Simulation summary

r2SCAN run on wurtzite ZnO, Ar interstitial (Arᵢ) finished: dNN(Ar–Zn) at q = 0 = 2.25 angstrom